| Formula | Space group | Case | Theory | Result |
|---|---|---|---|---|
| Na₃NbO₈ | I4̄2m, #121 | biaxial ε∥ = +1%, (001) plane | PET-OMAD-S (machine-learned potential) | E_strained − E_unstrained 0.965 meV atom⁻¹; mean in-plane stress (negative in compression) 1.226 GPa |
| ScGaAl₂N₄ | Cm, #8 | biaxial ε∥ = +2.4%, (010) plane | GGA-PBEsol | E_strained − E_unstrained 13.74 meV atom⁻¹; mean in-plane stress (negative in compression) 7.766 GPa |
| NaCdSb | Pnma, #62 | biaxial ε∥ = -0.8%, (001) plane | MACE-MPA-0 (machine-learned potential) | E_strained − E_unstrained 0.519 meV atom⁻¹; mean in-plane stress (negative in compression) -0.384 GPa |
| 2H-CuInO2 | P63/mmc | +2.4% biaxial strain in the (0001) plane | r2SCAN+D3(BJ) | E_strained − E_unstrained 9.535 meV atom⁻¹; mean in-plane stress (negative in compression) 4.551 GPa |
| AsMn2SbO6 | R3m | -3% biaxial strain in the (0001) plane | PET-OMat-S (machine-learned potential) | E_strained − E_unstrained 16.96 meV atom⁻¹; mean in-plane stress (negative in compression) -6.916 GPa |
| ordered Ge₀.₇₅Si₀.₂₅ | P4̄m2, #115 | -3% (100) biaxial strain, out-of-plane dimension fixed | GGA-PBEsol | E_strained − E_unstrained 25.43 meV atom⁻¹; mean in-plane stress (negative in compression) -6.473 GPa |
| TaNb₂VO₁₀ | Amm2, #38 | biaxial ε∥ = +2%, (100) plane | GGA-PBEsol | E_strained − E_unstrained 7.850 meV atom⁻¹; mean in-plane stress (negative in compression) 4.035 GPa |
| Mg2TiGeO6 | R3 | -3% biaxial strain in the (0001) plane, other dimensions held | DFT-LDA | E_strained − E_unstrained 30.76 meV atom⁻¹; mean in-plane stress (negative in compression) -17.41 GPa |
| ordered Sc₀.₇₅Al₀.₂₅N | R3̄m, #166 | under uniaxial strain of -1% in the [112̄0] direction | GGA-PBEsol | E_strained − E_unstrained 1.346 meV atom⁻¹; axial stress under uniaxial loading (tensile positive) -3.981 GPa |
| InGa₂Al₂N₅ | R3m, #160 | +3% strain along [11̄00], no Poisson relaxation | MACE-MPA-0+D3(BJ) (machine-learned potential) | E_strained − E_unstrained 10.20 meV atom⁻¹; axial stress under uniaxial loading (tensile positive) 9.166 GPa |
| CsRbSnF6 | P3m1 | +2% biaxial strain in the (10-10) plane, other dimensions held | PET-MAD-S 1.6 (machine-learned potential) | E_strained − E_unstrained 2.479 meV atom⁻¹; mean in-plane stress (negative in compression) 1.038 GPa |
| MgO | Fm-3m | +0.8% biaxial strain in the (111) plane | PET-OMat-S (machine-learned potential) | E_strained − E_unstrained 1.400 meV atom⁻¹; mean in-plane stress (negative in compression) 2.899 GPa |